Calculated properties

Ba2AlGaSn2H2 (space group P3m1), 2 + 2 superlattice by r2SCAN => m<sub>e</sub>* 0.08 m0
hexagonal LiTaO<sub>2</sub> (space group P6<sub>3</sub>/mmc) by r2SCAN (remark: doubtful) => m<sub>e</sub>* 1.63 m0
rhombohedral ScInO<sub>3</sub> (space group R3c) by mBJ => m<sub>e</sub>* 0.49 m0
Ba4SbBiO (space group I4mm) by vdW-DF-cx => m<sub>e</sub>* 0.27 m0
delafossite silver aluminate (space group R-3m) by optB86b-vdW => m<sub>e</sub>* 0.51 m0
GeSSe (space group C2/m) by LDA => m<sub>e</sub>* 0.55 m0
rock-salt calcium oxide by MVS => m<sub>e</sub>* 0.56 m0 [experiment: CaO (phase not stated): electron mass = 0.68 m_e (700 to 800 K, polaron, Hall mobility)]
cubic Cs<sub>2</sub>SnGeI<sub>6</sub> (space group Fm-3m), m/n superlattice, m = 1, n = 1 by optB86b-vdW (remark: doubtful: the gap is so narrow that the bands may be inverted) => m<sub>e</sub>* 0.07 m0